DFT results

Compound & Symmetry & System & Functional & Remark & Result \\
\hline
magnesium cyanamide (MgCN$_2$) & R$\bar{3}$m, No. 166 & - & DFT (PBEsol) & - & mean lattice thermal conductivity at 300 K 23.99 W/(m K); lattice thermal conductivity across the c axis at 300 K 22.65 W/(m K); lattice thermal conductivity along the c axis at 300 K 26.66 W/(m K); mean lattice thermal conductivity at 300 K with a single isotope of each element 24.73 W/(m K) \\
InGa2P3 & Cmc21 & -2.4% biaxial strain in the (100) plane & DFT (PBEsol) & doubtful & mean electronic relative permittivity 10.51; long-wavelength refractive index (mean over directions) 3.242 \\